DFT results

We ran HSE on CaMnF6 in R-3 (remark: doubtful: it relaxed to a cell whose proportions differ from the given one's by over 8%) and found that its computed widest gap near the Fermi level is 5.638 eV, its computed gap between filled and empty levels is 5.638 eV and its largest spin moment on one atom is 2.645 μB. We ran GGA-PBEsol on Co26Pb in Fm-3m and found that its density of states within about 0.4 eV of the Fermi level is 1.088 states/eV per atom, its spin polarisation near the Fermi level is -59.65 % and its largest spin moment on one atom is 1.704 μB.